Simulation summary

Ga6Co5 (#71), (001) facet, 18.0 Å film by HSE06 => work function φ 4.67 eV
V3HfC4 (#166), Va_V^× center (site 1 of 2), 32-atom cell, from the pure elements by SevenNet-0 (machine-learned potential) => energy of formation 4.94 eV
pyrite-type SnO2 (#205), Na_Sn center, 1 in 8 by PET-MAD-S 1.6 (machine-learned potential) => energy of substitution 6.82 eV
Sn2Pt9Sc (#123), Bi_Sn center, 1 in 4 by HSE06 => N(E) within ~0.4 eV of EF 0.337 states/eV per atom
ullmannite-type BiIrSe, (001) facet, 12.6 Å film by r2SCAN+D3(BJ)-ATM => surface energy σ 1.18 J m⁻²
Co4PdAl5 (P4/mmm) by MACE-MPA-0 (machine-learned potential) => elastic stiffness c44 115.6 GPa, Hill-averaged Poisson ratio 0.284, speed of sound (longitudinal, polycrystalline) 6.836 km s⁻¹, vt (polycrystal) 3.752 km s⁻¹, Debye characteristic temperature from elastic data 542.1 K
BaLaTi2O6 (P4/mmm) by r2SCAN => N(E) within ~0.4 eV of EF 0.272 states/eV per atom
V2ZnO4 (#156), O_i^× center, 42-atom cell by PBEsol+SOC => N(E) within ~0.4 eV of EF 0.527 states/eV per atom, total spin magnetic moment of the cell 19.99 μB, max. atomic spin moment ms 1.857 μB, maximum on-site orbital magnetic moment (absolute value) 0.045 μB
Hf2As (#157), Sb_As center (site 1 of 2), 1 in 9 by HSE06 => N(E) within ~0.4 eV of EF 0.574 states/eV per atom
rock-salt YTe (Fm-3m) by PET-MAD-S 1.6 (machine-learned potential) => Voigt–Reuss–Hill shear modulus 16.85 GPa, aggregate Young's modulus Y (VRH) 46.30 GPa, elastic stiffness c11 147.7 GPa, elastic stiffness c12 17.99 GPa, elastic stiffness c44 3.51 GPa, Hill-averaged Poisson ratio 0.374
Hg6S5Se (#8) by Stillinger-Weber (force field) => cell volume per atom 25.6 Å³ per atom
Mo2SrSi2C (#123) by r2SCAN+rVV10 => N(E) within ~0.4 eV of EF 0.421 states/eV per atom
AuPS2 (Pm) by r2SCAN+D3(BJ) (remark: doubtful) => hole effective mass (harmonic mean over directions) 0.818 m₀
Fe5Co2Ni5 (C2/m) by r2SCAN (remark: doubtful: it includes the strain energy of another functional's geometry) => enthalpy of formation -0.05 eV/atom
NbRh (P2/m), (001) surface, 11.3 Å film by HSE03 => calculated band gap Eg 0.00 eV [experiment: bulk NbRh (phase not stated): band gap = 0 eV (a metal, no gap)]
GaMoO3 (#15), (001) facet, 7.8 Å film by r2SCAN+D3(BJ)-ATM (remark: not the ground state; doubtful) => max. atomic spin moment ms 1.892 μB
LuNaSe2 (#166), (11-20) facet, 10.0 Å film by LDA => E_vac − E_VBM 4.93 eV
Cu3Rh3Ir (#176), (0001) facet, 8.6 Å film by r2SCAN+SOC => calculated band gap Eg 0.00 eV
Al2B2P3Sb (#160), (11-20) facet, 3.7 Å film by HSE06 => CBM depth below vacuum 4.08 eV
La3Ni3Ge2 (Cmcm), (001) surface, 7.9 Å film by HISS => work function φ 3.23 eV
Sn2Se3 (P-3m1), sheet, 2 layers by optB88-vdW (remark: doubtful) => work function φ 5.50 eV
Hf3GeO8 (P2/m) by DSH => calculated largest energy gap near the Fermi level 5.581 eV, calculated energy of the lowest unoccupied state relative to the highest occupied state 5.581 eV
CmCl3 (#176), (0001) facet, 10.3 Å film by optPBE-vdW => max. atomic spin moment ms 6.755 μB
LaFeGe3 (I4mm), (100) surface, 4.3 Å film by PBEsol => work function φ 4.05 eV